Simulation summary

| formula | space group | case | functional | remark | result | expt. |
|---|---|---|---|---|---|---|
| In4P2AsSb | P3m1 | - | r²SCAN | - | lowest zone-center optical phonon frequency (negative if imaginary) 31.96 cm⁻¹ | - |
| Sr2TeI2 | No. 164 | - | vdW-DF-cx | - | cell volume per atom 41.2 Å³ per atom | - |
| AlGa2Te3 | No. 12 | +2.4% axial strain in the [010] direction | r2SCAN+D3(BJ) | without LO-TO splitting | top zone-centre optical mode 374 cm⁻¹ | - |
| α′-InAg3 | - | [001], [110] shear strain component = +1.12% | HISS | without LO-TO splitting | top zone-centre optical mode 148 cm⁻¹ | - |
| BiInRb2Br6 | No. 146 | - | vdW-DF3-opt1 | doubtful: it relaxed to a cell whose proportions differ from the given one's by over 8% | formation energy per atom -1.40 eV atom⁻¹ | - |
| Sn4PtIr | No. 123 | - | r²SCAN | doubtful | energy of mixing ΔE_mix (reference states: PtSn2 and IrSn2, both in space group Fm-3m) -31.47 meV/atom | - |
| Al2GaN3 | No. 119 | ε_biax = -3% in the (001) plane | PBEsol | - | strain component in the direction normal to (001) 3.167 % | - |
| Ni4CaO8 | No. 166 | -1% axial strain in the [0001] direction | LDA | - | electronic density of states near the Fermi level (within about 0.4 eV) 0.543 states/eV per atom; spin polarisation near the Fermi level 25.54 %; maximum local spin moment 1.243 μB | - |
| BeMgGe2As2P2 | No. 5 | - | PET-OMAD-S (machine-learned potential) | - | cell volume per atom 20.7 Å³ per atom | - |
| Ti2Pt3 | C2/m | - | AM05+SOC | - | electronic density of states near the Fermi level (within about 0.2 eV) 0.842 states/eV per atom | - |
| AuAgCu10 | No. 12 | - | optB86b-vdW | doubtful: it includes the strain energy of another functional's geometry | energy of mixing ΔE_mix (reference states: Cu5Au and Cu5Ag, both in space group Cmmm) -0.559 meV/atom | - |
| Zn2HgMgS4 | No. 160 | - | HSE06 | without LO-TO splitting | top zone-centre optical mode 380 cm⁻¹ | - |
| Cu3Ni | No. 221 | lattice fixed to that of PtCu3 | r2SCAN+rVV10 | - | electronic density of states near the Fermi level (within about 0.2 eV) 0.652 states/eV per atom; mean Fermi speed 4.016 10⁵ m/s; maximum local spin moment 0.000 μB | - |
| post-perovskite SnCaO3 | - | - | r²SCAN | - | lattice parameter a 3.124 Å; lattice constant b 10.35 Å; unit-cell parameter c 7.534 Å; calculated density 5.638 g/cc; mean nearest-neighbour distance 2.124 Å; min. Sn–1NN distance 2.050 Å | SnCaO3 (perovskite type, Pnma): density = 5.572 g/cm³ (X-ray cell volume) |
| Zn5MgTeSSe4 | No. 8 | - | PBEsol | - | formation energy per atom -0.69 eV atom⁻¹ | - |
| SnMg2GeN4 | No. 31 | ε = -1.5% along [100], all other strain components zero | HSE06 | - | calculated minimum direct band gap 2.862 eV; total energy per atom referenced to zero strain 2.734 meV/atom; axial stress under uniaxial loading (tensile positive) -4.657 GPa | - |
| GaLiSSe | No. 24 | ε_biax = -3% in the (010) plane | mBJ | - | calculated minimum direct band gap 3.849 eV | - |
| SnAgBa | No. 187 | - | SevenNet-0 (machine-learned potential) | doubtful: it relaxed to a cell whose proportions differ from the given one's by over 8% | lowest zone-center optical phonon frequency (negative if imaginary) 59.78 cm⁻¹ | - |
| AuSrBaAs | No. 216 | - | PBEsol | - | elastic tensor component C44 20.67 GPa; Poisson's ratio (Voigt–Reuss–Hill average) 0.264; polycrystalline longitudinal elastic wave velocity v_l 3.275 km s⁻¹; shear sound speed (polycrystalline) 1.856 km s⁻¹; Θ_D (elastic) 201.4 K | - |
| GaZrHf | No. 194 | - | r²SCAN | - | electronic density of states near the Fermi level (within about 0.2 eV) 0.874 states/eV per atom; directionally averaged bare plasma frequency 4.301 eV; ab-plane unscreened plasma frequency 3.389 eV; Drude plasma frequency for light polarized along c 5.703 eV; (ρλ)_avg over directions 11.16 10⁻¹⁶ Ω m²; in-plane ρ_0 × λ (⊥ c) 16.45 10⁻¹⁶ Ω m² | - |
| Zn2Cd2MgPbSe6 | No. 8 | - | r2SCAN+SOC | - | directionally averaged hole effective mass (harmonic mean) 1.548 m₀ | - |
| ZrScN | No. 187 | - | HSE06 | without LO-TO splitting | top zone-centre optical mode 568 cm⁻¹ | - |
| CuBe5 | No. 216 | - | MACE-MPA-0 (machine-learned potential) | - | lowest zone-center optical phonon frequency (negative if imaginary) 242.2 cm⁻¹ | - |
| Sn4NiCo | No. 166 | - | HSE06 | without LO-TO splitting | top zone-centre optical mode 210 cm⁻¹ | - |